DFT results

- α-potassium octahydrotriborate, C-for-B substitution (CB) (4-fold site), site fraction 1/12: rMS-RPBEl net spin moment of the cell 1 μB, largest spin moment on one atom 0.254 μB